DFT results

α-cristobalite SiO2(101) surface with 2.4 OSi(CH3)3 and 2.4 OH groups per nm², C atom (in a molecule with no bond to the surface; bonded to H and 2 N; C-N 1.32 to 1.34 Å) of intact adsorbed 1,2,4-triazole, 0.61 nm⁻² coverage / PBEsol ΔSCF on r2SCAN+rVV10 geometries (remark: its lab check passed, but had no case like this; one of several forms of this termination) / EB(C 1s) (adsorbate-free surface E_vac = 0, calibrated to one experimental line): 291.67 eV